When tetragonal Hf6Ga2C in P4/mmm is calculated with rSCAN (remark: doubtful: it includes the strain energy of another functional's geometry), the E_form is -0.44 eV per atom.
We ran GGA-PBEsol on trigonal InAl5As4P2 in P3m1 and found that its E_form is -0.41 eV per atom.
When trigonal Cd4S2SeTe in P3m1 is calculated with GGA-PBEsol, the E_form is -0.51 eV per atom.
When monoclinic CdN4H8Cl2 in C2/m is calculated with RPA@r2SCAN, the E_form is -0.34 eV per atom.